tetragonal As2GaIn (space group P-4m2), (100) slab, 14.5 Å thin film / HISS / calculated band gap 1.44 eV; vs experiment: Ga0.5In0.5As (alloy, F-43m): band gap 0.72 eV (polycrystal, 300 K, direct, n = 5e16 to 2.5e18 cm-3, photoconductivity)
NbAuAl (space group P-6m2), (11-20) surface, 6.6 Å film / PBEsol / calculated band gap 0.00 eV
tetragonal PtRhScSn (space group I-4m2), (100) slab, 8.4 Å thin film / HSE06 / calculated band gap 0.00 eV
trigonal CrGa2S4 (space group P-3m1), sheet, 1 monolayer / HSE06 / calculated band gap 0.00 eV
monoclinic HgSSe3Zn3 (space group Cm), (010) slab, 8.0 Å thin film / HSE06 / calculated band gap 2.40 eV
tetragonal Fe5Sb4 (space group I4/m), (110) slab, 6.5 Å thin film / PBEsol / calculated band gap 0.00 eV
W2Mo3S2Se8 (space group Cm) / r²SCAN+D3(BJ) / calculated band gap 1.02 eV
Ga2Al2NP3 (space group R3m), (11-20) surface, 3.7 Å film / r²SCAN+D3(BJ) / calculated band gap 2.65 eV
cubic AlCa6FeO2 (space group Fm-3m) / LDA+U / calculated band gap 0.00 eV
orthorhombic Ag6La7NdRh2 (space group Fmm2) / HSE06 / calculated band gap 0.00 eV
tetragonal CuRh8 (space group I4/mmm) / HSE06 / calculated band gap 0.00 eV
monoclinic AlAs2Cd2GaS2 (space group Pm) / HSE06 / calculated band gap 1.72 eV